DFT results

## C$_2$H$_{10}$N$_2$S$_4$W [No. 19]
r²SCAN+rVV10 results
2p orbital population per N atom (occupied states): 3.9
barycentre of the filled part of the N 2p band referenced to the valence band edge E$_v$: -8.48 eV
1s orbital population per H atom (occupied states): 0.6
barycentre of the filled part of the H 1s band referenced to the valence band edge E$_v$: -7.24 eV
5d orbital population per W atom (occupied states): 4.6
barycentre of the filled part of the W 5d band referenced to the valence band edge E$_v$: -2.91 eV

## Sn$_2$Pd$_2$La$_3$ [No. 57]
r²SCAN results
5s orbital population per Sn atom (occupied states): 1.3
DOS-weighted average of E − E$_F$ over occupied Sn 5s states: -7.53 eV
5p orbital population per Sn atom (occupied states): 2.9
DOS-weighted average of E − E$_F$ over occupied Sn 5p states: -2.12 eV